| Crystal | Space group | Case | Method | Remark | Result |
|---|---|---|---|---|---|
| Ag4ZnIn2 | C2/m | - | HSE06 | - | calculated band gap 0.0 eV |
| MgY3Ir2RhZn2 | Amm2 | (010) surface, 12.3 Å film | r2SCAN+SOC | - | density of states within about 0.2 eV of the Fermi level 0.347 states/eV per atom |
| FeNiAs | P31m, #157 | neutral arsenic vacancy (V_As) (next to 6 Fe and 3 Ni), 27-atom supercell | PBEsol | not the ground state | density of states within about 0.4 eV of the Fermi level 0.827 states/eV per atom; spin polarisation near the Fermi level -45.86 %; net spin moment of the cell 17.39 μB; largest spin moment on one atom 2.476 μB |
| Hf2Nb2VC5 | R3m | Mo substituting for V, 1 in 4 | r2SCAN+SOC | doubtful: it includes the strain energy of another functional's geometry | substitution energy 0.7 eV |
| Hf₂NbGe | P4/mmm, #123 | neutral hafnium antisite on the germanium site (Hf_Ge), 32-atom supercell | PBEsol | - | density of states within about 0.4 eV of the Fermi level 0.780 states/eV per atom |
| ScTa₂Ru | Immm, #71 | - | LDA | doubtful: it includes the strain energy of another functional's geometry | formation energy -0.2 eV per atom |
| LaFePtB₂ | F222, #22 | - | HSEsol | - | calculated band gap 0.0 eV |
| La₃In₂Ga | P3̄m1, #164 | (101̄0) surface, t_film = 18.8 Å | r2SCAN+SOC | - | density of states within about 0.2 eV of the Fermi level 0.543 states/eV per atom |